First-principles data

According to r2SCAN, a Si dangling bond (backed by three Si, a centre of the Pb family) with added F near the interface of SiO2 on Si(110) (0.9 Å into the Si from interface 2) (remark: one site in one model; the site was built around H, so may be tight; a lower structure may be missing; not checked against measurements) has a binding energy (positive if bound) relative to interstitial F 7.8 Å into the Si (Fermi level at the VBM of Si) of 2.41 eV, a binding energy (positive if bound) relative to interstitial F 7.8 Å into the Si (Fermi level at mid-gap of Si) of 2.79 eV and a binding energy (positive if bound) relative to interstitial F 7.8 Å into the Si (Fermi level at the CBM of Si) of 2.79 eV.